Computed values

According to r2SCAN+rVV10, As2Se3 (P21/m) has a band gap pressure coefficient of -111 meV/GPa, a calculated V(dE_g/dV) of 2.63 eV, a calculated dE_g^dir/d ln V of 3.56 eV and a hydrostatic bulk modulus of 23.7 GPa. As measured, As2Se3 (amorphous) has a pressure slope of the gap of -80 meV/GPa (274 K, shift of optical absorption edge) and a bulk modulus of 14.37 GPa (298 K, adiabatic).